DFT results

At the r2SCAN level, the scandium bismuth nitride Sc2BiN [#129] shows an enthalpy of formation of -1.44 eV/atom.

At the r2SCAN level, the barium palladium phosphide BaPd4P2 [#65] shows an enthalpy of formation of -0.74 eV/atom.

At the r2SCAN level, intermetallic Sc3Pd3In2Sn [#38] shows a second-order elastic constant C11 of 118 GPa, a second-order elastic constant C12 of 90.5 GPa, a second-order elastic constant C13 of 85.0 GPa, a second-order elastic constant C22 of 179 GPa, a second-order elastic constant C23 of 91.5 GPa and a second-order elastic constant C33 of 177 GPa.

At the r2SCAN level, Nb6FeRu [I4/mmm] shows a plasma energy ħω_p of 4.70 eV, an rms Fermi velocity ⟨v_F²⟩^(1/2) of 4.79 ×10⁵ m/s, a ρ·λ of 12.0 ×10⁻¹⁶ Ω m², a plasma frequency along the direction where it is lowest of 3.85 eV, a largest principal plasma frequency of 5.08 eV and a resistivity–mean free path product along the best axis of 10.5 ×10⁻¹⁶ Ω m².